Calculated properties

clean molybdenum (110) surface, reaction [C5H7O2]* + MoF6 → F* + [C5H7O2]MoF5* at a full inhibitor layer of acetylacetone (enol) (bound by Hacac → C5H7O2* + ½ H2; 3.3 per nm²), 1.54 nm² periodic slab, gas held at 10 Pa | transition-state theory on optB88-vdW//r2SCAN+rVV10 (remark: not checked against measurements; each molecule is taken to wait as the bound ion; the adsorbed precursor is ionized, so this holds only at about one per cell; with estimated vibrations) | log10 of the rate constant of the reaction from the adsorbed state in s⁻¹ (400 °C): -9.3